Simulation summary

Compound  Space group  Functional  Remark  net spin moment [Bohr magnetons per atom]
GdAg2  No. 139  r²SCAN+D3  in its own antiferromagnetic order  0.00
C40 VSi2  -  DFT (r2SCAN)  -  0.06